Computed values

r²SCAN run on hexagonal Au2Bi3 in P63/mmc, No. 194 finished: elastic stiffness constant C33 = 95.78 GPa, elastic stiffness constant C44 = 5.24 GPa, Poisson's ratio (Voigt–Reuss–Hill average) = 0.474, longitudinal acoustic velocity (polycrystalline average) = 2.560 km s⁻¹, shear sound speed (polycrystalline) = 0.571 km s⁻¹, Debye temperature from elastic constants = 64.34 K
r²SCAN run on rhombohedral LaMgPS in R-3m, No. 166 finished: elastic stiffness constant C33 = 85.31 GPa, elastic stiffness constant C44 = 42.11 GPa, Poisson's ratio (Voigt–Reuss–Hill average) = 0.305, longitudinal acoustic velocity (polycrystalline average) = 5.135 km s⁻¹, shear sound speed (polycrystalline) = 2.719 km s⁻¹, Debye temperature from elastic constants = 311.2 K